Simulation summary

yttrium scandium aluminum nitride (YSc$_2$Al$_2$N$_5$) (R$\bar{3}$m, #166) was studied in DFT (r2SCAN), where its mean electron mass equals 0.34 electron masses.
InBN$_2$ (R3m, #160) was studied in DFT-PBE, where its mean electron mass equals 0.18 electron masses.
Sn$_2$GeSi$_3$N$_8$ (Pm, #6) (+2.25% (001) biaxial strain) was studied in DFT-PBEsol, where its mean electron mass equals 0.30 electron masses.
Sr2TiSnO6 (P4/m) was studied in DFT-PBE, where its mean electron mass equals 0.44 electron masses.
Mo2STe3 (Imm2) (-1% biaxial strain in the (010) plane) was studied in r2SCAN+rVV10, where its mean electron mass equals 0.65 electron masses.
BaBiNaO6Ti (#216) was studied in DFT-PBE, where its mean electron mass equals 0.34 electron masses.
indium copper oxide (InCu$_7$O$_4$) (P2/m, #10) (-1.5% (100) biaxial strain) was studied in DFT (r2SCAN), where its mean electron mass equals 0.24 electron masses.
Within DFT-PBE, Mg$_2$SnSiO$_6$ (R3, #146) (+3% (0001) biaxial strain, out-of-plane dimension fixed) is found to have a mean electron mass of 0.33 electron masses.